First-principles data

When the (100) face of Pb3S2Se in C2/m, no. 12 (film 12.9 angstroms in thickness) is calculated with hybrid DFT (HSE06), the ionization potential (IP) is 5.0 eV.